Computed values

With PET-MAD-S 1.6 (machine-learned potential), we obtain for CaZn4Cu (Cmmm) (+0.75% biaxial strain in the (001) plane) a strain energy per atom of 0.733 meV atom⁻¹ and a mean in-plane normal stress in the tension-positive convention of 0.931 GPa.